Simulation summary

With PET-OMat-S+D3(BJ) (machine-learned potential), we obtain for Si substituting for P (next to 4 Ga) in Ga4Al2N3P3 in P2 (1 in 6) a substitution energy of 1.8 eV.

Calculations on a substitutional Ti impurity at the In site in InSb (on 1 of 16 sublattice sites) with DFT-PBEsol (remark: doubtful) yield a substitution energy of 0.9 eV.

Calculations on B substituting for Si (site 1 of 2) in MgCdSi2P4 in I-4 (1 in 8) with N12 yield a substitution energy of 1.7 eV.

Calculations on Hg substituting for Cd (site 2 of 2) in Mg3Cd3Zn2Se8 in P-4 (1 in 6) with SevenNet-l3i5 (machine-learned potential) yield a substitution energy of 0.9 eV.

Calculations on a substitutional Pb impurity at the Tl site in TlBr in No. 194 (on 1 of 18 sublattice sites) with MACE-MPA-0 (machine-learned potential) yield a substitution energy of 0.5 eV.

With DFT (r2SCAN), we obtain for Mn substituting for Co (site 2 of 3) in WCo4Al in P-3m1 (1 in 24) (remark: doubtful) a substitution energy of -0.1 eV.

With DFT (r2SCAN), we obtain for Gd substituting for La in LaIrAl3 in I4mm (1 in 5) a substitution energy of 0.2 eV.

Calculations on a substitutional Al impurity at the Se site (site 2 of 2) in SeO₂ in No. 26 (on 1 of 8 sublattice sites) with MS0 (remark: doubtful: it includes the strain energy of another functional's geometry) yield a substitution energy of -4.2 eV.

Calculations on P substituting for N in Ta3Zn2N in P4132 (1 in 4) with DFT (r2SCAN) yield a substitution energy of 2.6 eV.

With r2SCAN+rVV10+SOC, we obtain for a substitutional Cl impurity at the Te site (next to 2 Cd and 2 Zn) in Zn₃CdTe₄ in No. 115 (on 1 of 16 sublattice sites) a substitution energy of 0.6 eV.

Calculations on Nb substituting for Hf in HfPd4Al3 in R-3m (1 in 4) with DFT-PBEsol yield a substitution energy of 1.3 eV.

Calculations on Nb substituting for Zr in Zr2GaN in P63/mmc (1 in 16) with r2SCAN+SOC (remark: doubtful) yield a substitution energy of 1.0 eV.

Calculations on N substituting for O (next to 2 Ge) in YAlGeO5 in Pbam (1 in 20) with hybrid DFT (HSE06) (remark: doubtful: it includes the strain energy of another functional's geometry) yield a substitution energy of 5.4 eV.

With hybrid DFT (HSE06), we obtain for a substitutional Cd impurity at the B site (4-fold site) in MgB₄ in No. 62 (on 1 of 32 sublattice sites) (remark: doubtful: it includes the strain energy of another functional's geometry) a substitution energy of 5.9 eV.

With DFT (r2SCAN), we obtain for Sc substituting for Zr (15-fold site) in Zr3AlN in Cmcm (1 in 18) a substitution energy of 0.1 eV.

Calculations on a substitutional Si impurity at the Ga site (site 2 of 4) in Ga₈PAs₇ in No. 146 (on 1 of 16 sublattice sites) with r2SCAN+D3(BJ)-ATM yield a substitution energy of 1.3 eV.

Calculations on Hf substituting for Y (15-fold site) in Y5As3 in P63/mcm (1 in 20) with DFT-PBEsol yield a substitution energy of 1.0 eV.

Calculations on a substitutional Ca impurity at the Mg site in CuZr₄Mg in No. 123 (on 1 of 4 sublattice sites) with DFT (r2SCAN) yield a substitution energy of 1.0 eV.

Calculations on Cr substituting for Mn in MnPtNi2N in P4/mmm (1 in 8) with SevenNet-l3i5 (machine-learned potential) yield a substitution energy of 0.0 eV.

With DFT (r2SCAN), we obtain for a substitutional Nb impurity at the Hf site in IrHfCa in No. 129 (on 1 of 8 sublattice sites) a substitution energy of 0.7 eV.

Calculations on a substitutional As impurity at the Te site (3-fold site) in rhombohedral Bi₂Te₃ (on 1 of 21 sublattice sites) with PET-OMAD-S+D3(BJ) (machine-learned potential) yield a substitution energy of 0.6 eV.

Calculations on Cl substituting for O in LaLuCu2O2Se2 in P4mm (1 in 8) with DFT (r2SCAN) (remark: doubtful) yield a substitution energy of 5.1 eV.

Calculations on a substitutional Pb impurity at the Al site (5-fold site) in Al₃Ag₂La₂ in No. 12 (on 1 of 12 sublattice sites) with DFT (r2SCAN) yield a substitution energy of 0.1 eV.

Calculations on a substitutional As impurity at the Ge site (4-fold site) in GaAu₄La₂Ge₃ in No. 21 (on 1 of 9 sublattice sites) with hybrid DFT (HSE06) yield a substitution energy of 0.0 eV.

Calculations on Nb substituting for V in Sr2V2O7 in C2/m (1 in 6) with hybrid DFT (HSE06) (remark: doubtful: two programs disagree under PBEsol) yield a substitution energy of -0.5 eV.

With DFT-PBEsol, we obtain for a substitutional Ta impurity at the Ti site (site 2 of 3) in Ti₆Li₂O₁₃ in No. 12 (on 1 of 12 sublattice sites) a substitution energy of 1.2 eV.

Calculations on Re substituting for Mn in In2CuMnS4 in I-42m (1 in 4) with vdW-DF-cx (remark: doubtful: it includes the strain energy of another functional's geometry) yield a substitution energy of 2.8 eV.

Calculations on a substitutional Ir impurity at the Ru site in RuY₃Mg₇ in No. 194 (on 1 of 4 sublattice sites) with BLYP (remark: doubtful: it includes the strain energy of another functional's geometry) yield a substitution energy of -1.1 eV.

Calculations on a substitutional Cd impurity at the Au site in AgAu₄ in No. 12 (on 1 of 24 sublattice sites) with PET-MAD-S 1.6 (machine-learned potential) yield a substitution energy of -0.5 eV.

Calculations on I substituting for Se in ScSe in P-6m2 (1 in 18) with mBEEF (remark: doubtful: it includes the strain energy of another functional's geometry) yield a substitution energy of 1.8 eV.

Calculations on a substitutional W impurity at the Re site in ReBa₂LiN₄ in No. 11 (on 1 of 4 sublattice sites) with DFT (r2SCAN) (remark: doubtful: two programs disagree under PBEsol) yield a substitution energy of 0.9 eV.

Calculations on a substitutional Os impurity at the Fe site in Fe₄MnSc in No. 216 (on 1 of 16 sublattice sites) with hybrid DFT (HSE06) (remark: doubtful: the cell isn't fully relaxed) yield a substitution energy of -0.3 eV.